Simulation summary

Q: What does r2SCAN+D3(BJ)-ATM give for Sr4Y3Sc5O16 (strontium yttrium scandium oxide) (Pm) (remark: doubtful: it includes the strain energy of another functional's geometry)?
A: The mixing enthalpy with respect to Pnma SrY2O4 and Pnma SrSc2O4 is 19.64 meV per atom.